Calculated properties

rutile SnO2 [P42/mnm] | G0W0@r²SCAN | quasi-particle gap from single-shot GW 3.31 eV [expt.: band gap = 3.7 eV (rutile, 0 K)]